[r2SCAN meta-GGA] ScBa2GeO6 in Fm-3m, cubic: Ba-5d N(EF) per eV per Ba atom = 0.043, Sc-3d N(EF) per eV per Sc atom = 0.024, Ge-4s N(EF) per eV per Ge atom = 0.00, Ge-4p N(EF) per eV per Ge atom = 0.010, O-2p N(EF) per eV per O atom = 0.78
[r2SCAN meta-GGA] Au5Pt in Cmmm, orthorhombic: average volume per atom = 17.3 Å³ per atom
[r2SCAN+U+rVV10] CrRb3Br6 in R-3c, rhombohedral: formation energy from the elements = -1.60 eV atom⁻¹
[r2SCAN+U] SrNi3(CO3)4 in R32: net magnetization = 0.10 Bohr magnetons per atom
[r2SCAN meta-GGA] ZnCaF4 in I41/a, tetragonal: K/G = 4.23, longitudinal wave velocity = 5.08 km s⁻¹, S-wave velocity VS = 2.15 km s⁻¹, Debye sound velocity vD = 2.43 km s⁻¹, ΘD = 311 K, minimal lattice thermal conductivity (k_min) = 0.96 W/m-K
[r2SCAN meta-GGA] La2Ni4InSb3 in P-4m2: density = 8.21 g/cm3
[r2SCAN meta-GGA] SrTh(PO4)2 in C2: electric field gradient Vzz at Sr = -7.02 ×10²¹ V/m², Sr-site field-gradient asymmetry parameter = 0.29, absolute value of the nuclear quadrupole coupling constant of strontium = 51.8 MHz, highest NQR transition frequency for Sr = 8.57 MHz, electric field gradient Vzz at Th = -46.7 ×10²¹ V/m², Th-site field-gradient asymmetry parameter = 0.08
[r2SCAN+rVV10] Pu3NaCs4Br12 in Im-3m, cubic: formation energy from the elements = -1.96 eV atom⁻¹